DFT results

ordered LiNbSe1.5S0.5 (P3m1) / MS2 / electron effective mass 0.55 electron masses
BaPtWO6 (P312) / DFT-LDA (remark: doubtful) / electron effective mass 2.29 electron masses
BaAs2O4 (R-3m) / r2SCAN+D4 / electron effective mass 1.67 electron masses
CsRb2K3TeS2Se3 (P1) / DFT (PBEsol) / electron effective mass 0.37 electron masses
AlGeSe (R-3m) / r2SCAN+D3(BJ) / electron effective mass 0.50 electron masses
Au2AsPSe8 (C2) / DFT (PBEsol) / electron effective mass 0.54 electron masses
AlPS2Se2 (P1) / DFT (PBEsol) / electron effective mass 0.64 electron masses
H2Sb2ZrO6 (P-3m1) / DFT-LDA (remark: doubtful: it relaxed to a cell whose proportions differ from the given one's by over 8%) / electron effective mass 0.61 electron masses